Computed values

| Formula | Space group | System | Method | Remark | Result |
|---|---|---|---|---|---|
| elementary step CH3O* + * → HCHO* + H* on TaSi2(10-12) with Si termination | - | - | r2SCAN+rVV10//rev-vdW-DF2 | the same calculation in rev-vdW-DF2 missed its lab check | reaction barrier measured from the adsorbed reactant 1.64 eV |
| reaction Mo((CH3)3CN)2(HN(CH3)2)(NH)* → Mo((CH3)3CN)2(NH)* + HN(CH3)2* on Mo/N-terminated β-Mo2N(001) | - | - | harmonic transition-state theory on rev-vdW-DF2 | this method missed its lab check on barriers | log10 of the forward rate constant in s⁻¹ at 200 °C 10.1; log10 of the forward rate constant in s⁻¹ at 300 °C 10.6; log10 of the forward rate constant in s⁻¹ at 400 °C 11.0; common logarithm of the rate constant of the back reaction in s⁻¹ per site, at 300 °C and unit coverages 2.3 |
| SiClN(C(CH3)(NCH(CH3)2))(CH(CH3)2)* → SiN(C(CH3)(NCH(CH3)2))(CH(CH3)2)* + Cl* on Si-terminated NiSi2(111) | - | - | harmonic transition-state theory on optB88-vdW//rev-vdW-DF2 | the same calculation in rev-vdW-DF2 missed its lab check on barriers | log10 of the forward rate constant in s⁻¹ at 200 °C 6.5; log10 of the forward rate constant in s⁻¹ at 300 °C 7.7; log10 of the forward rate constant in s⁻¹ at 400 °C 8.4; common logarithm of the rate constant of the back reaction in s⁻¹ per site, at 300 °C and unit coverages 5.8 |
| Ta2C | P-3m1 | Si on C's site, rich limits set by the pure elements or spontaneous vacancies, ignoring other compounds | RPBE on r2SCAN geometries | not checked against measurements | defect formation energy of dissolved Si, Ta-rich chemical potentials, bulk Si reference 1.98 eV; defect formation energy of dissolved Si, C-rich chemical potentials, bulk Si reference 3.97 eV |